We ran LDA on WTi3Si4 (space group Pmm2, No. 25) and found that its DOS near EF (about ±0.2 eV) is 0.527 states/eV per atom.
We ran PBEsol on PbZn3S2Se2 (space group Cmm2, No. 35) and found that its static dielectric constant ε0 is 14.3.
When WC-type niobium nitride (ε = -3% along [11-20], all other strain components zero) is calculated with PBEsol, the lowest zone-centre optic mode frequency (negative when imaginary) is 548.4 cm-1.
When Cd2AlNO2 (space group Cmc21, No. 36) is calculated with r²SCAN+D3(BJ) (remark: without LO-TO splitting), the top zone-centre optical mode is 804 cm-1.
We ran r2SCAN on ordered Zn0.25Hg0.75S (space group Amm2, No. 38) and found that its mean atomic volume is 25.5 Å3/atom.
We ran r2SCAN on SrSeF6 (space group C2/m) and found that its lowest zone-centre optic mode frequency (negative when imaginary) is -26.73 cm-1, its ⟨ε∞⟩ is 2.208 and its orientationally averaged refractive index in the long-wavelength limit is 1.486.
When ordered Cd0.25Zn0.75Te (space group Amm2, No. 38) is calculated with r2SCAN, the formation enthalpy is -0.55 eV per atom.
We ran PBEsol on In2GaP3 (space group I-4m2, No. 119) (pressure: 4 GPa) and found that its mean atomic volume is 22.4 Å3/atom.
When unstrained BaTiO3 (P4mm) is measured, the smallest direct gap is 3.05 eV (298 K, optical absorption). When rhombohedral BaTiO3 (space group R3m) (-2.4% uniaxial strain along [1-100]) is calculated with HSE06, the calculated lowest direct bandgap is 4.038 eV.
We ran r2SCAN on NbZn2Si (space group P4/mmm, No. 123) and found that its DOS near EF (about ±0.2 eV) is 0.487 states/eV per atom, its mean magnitude of the group velocity on the Fermi surface is 5.812 10⁵ m/s, its Drude plasma energy ħω_p averaged over directions is 6.444 eV, its ab-plane unscreened plasma frequency is 6.946 eV, its c-axis unscreened plasma energy is 5.298 eV and its bulk resistivity × MFP, directional mean is 8.644 10⁻¹⁶ Ω m².
We ran r2SCAN on SrMn2Bi2 (space group I4/mmm) (at 0.5 GPa) and found that its net spin moment is 0.00 μB/atom.
When ordered KNa0.5Rb0.5AgBi (space group Pm, No. 6) is calculated with r²SCAN+D3(BJ)-ATM, the mh* (harmonic average over directions) is 1.795 m_e and the frequency of the highest optical mode at Γ in the computed cell is 172.6 cm-1.
When YPd3Al2 (space group P6/mmm, No. 191) is calculated with optB88-vdW, the calculated bandgap energy is 0.00 eV.
When Sc3RuPt2 (space group C2/m, No. 12) is calculated with r2SCAN, the mean atomic volume is 17.1 Å3/atom.
We ran r2SCAN on Ta2WRu3 (space group Amm2, No. 38) and found that its DOS near EF (about ±0.2 eV) is 0.730 states/eV per atom, its Drude plasma energy ħω_p averaged over directions is 5.957 eV and its bulk resistivity × MFP, directional mean is 7.912 10⁻¹⁶ Ω m².
We ran HSE06 on SrPH (space group R3m, No. 160) and found that its calculated lowest direct bandgap is 2.557 eV.